r2SCAN meta-GGA predicts that BaRhZnIn in R3m has a B0 of 52 GPa. r2SCAN meta-GGA gives Ni3Ir2Ga3 in Cmmm, #65 a B0 of 216 GPa. r2SCAN meta-GGA gives LaMoBO6 in P21 a B0 of 101 GPa. r2SCAN meta-GGA predicts that Sc4CuAg2Al in R-3m, #166 has a B0 of 89 GPa. r2SCAN meta-GGA gives BaMgAu2Al in I-4m2, #119 a B0 of 53 GPa. r2SCAN meta-GGA predicts that BaMg4Ge3 in P4/mmm, #123 has a B0 of 52 GPa. r2SCAN meta-GGA predicts that La6NiGa2 in P-62m has a B0 of 41 GPa. r2SCAN meta-GGA gives PtCu2AuZn4 in Pmm2, #25 a B0 of 146 GPa. r2SCAN meta-GGA predicts that Y12Pd5In in Immm, #71 has a B0 of 62 GPa. r2SCAN meta-GGA gives AgGa5Al4 in C2/m, #12 a B0 of 64 GPa. r2SCAN meta-GGA gives Ca4PtGa3 in Pmm2, #25 a B0 of 43 GPa. r2SCAN meta-GGA gives Sc2SbSe in Pmma a B0 of 76 GPa. r2SCAN meta-GGA predicts that BaPt3Ag2 in P6/mmm, #191 has a B0 of 124 GPa. r2SCAN meta-GGA predicts that Hf13S24 in P-1, #2 has a B0 of 44 GPa. r2SCAN meta-GGA gives gamma-BaAlF5 in P21 a B0 of 61 GPa. r2SCAN meta-GGA gives BaYMgNbO6 in P1, #1 a B0 of 140 GPa.